First-principles data

1. InAl4GaN6 (Cm): PBE+D3(BJ) (remark: doubtful: it includes the strain energy of another functional's geometry) ΔH_mix relative to InGa5N6 (Cm) and InAl5N6 (Cm) -3.698 meV/atom
2. InAlGa4N6 (Cm): optB86b-vdW (remark: doubtful: it includes the strain energy of another functional's geometry) ΔH_mix relative to InGa5N6 (Cm) and InAl5N6 (Cm) 7.668 meV/atom